First-principles data

Bi6S2Se2Te5 (space group C2/m) by rVV10 => average electron effective mass 0.11 m0
Na2ZrBr6 (space group Fm-3m) by PBEsol (remark: doubtful) => average electron effective mass 1.14 m0
Sr4SSe3 (space group P4/mmm) by r²SCAN+D3(BJ) (remark: doubtful) => average electron effective mass 0.39 m0
K2AuCuSe2 (space group C2/m) by PBEsol => average electron effective mass 0.32 m0
MgCd2S3 (space group P3m1), +3.6% biaxial strain parallel to (0001) by PBEsol => average electron effective mass 0.15 m0
Ge9Si (space group R3m) by MS-B86bl => average electron effective mass 0.03 m0
MgZn3Te3Se (space group Amm2) by r²SCAN+rVV10 => average electron effective mass 0.13 m0
Au2HgGeTeSSe2 (space group P1) by HISS (remark: doubtful: it relaxed to a cell whose proportions differ from the given one's by over 8%) => average electron effective mass 0.32 m0
SrGaAlSe4 (space group P4/nbm) by r²SCAN+D3(BJ) => average electron effective mass 0.33 m0
MgPb3SnS5 (space group R3m) by TASK => average electron effective mass 0.30 m0
CaMg2Al6C6 (space group P-31m) by OFR2 => average electron effective mass 0.42 m0
PbB2ZrSO5 (space group P1) by LDA (remark: doubtful) => average electron effective mass 1.44 m0
LiFeO6Cl (space group P312) by r²SCAN+rVV10 (remark: doubtful) => average electron effective mass 3.92 m0
Ca2AuO2Cl (space group R-3m) by r²SCAN => average electron effective mass 0.58 m0
TeAsBr (space group P3m1) by r²SCAN+D3(BJ) => average electron effective mass 0.25 m0
Na2HOBr (space group P2_1/m) by mTASK => average electron effective mass 0.45 m0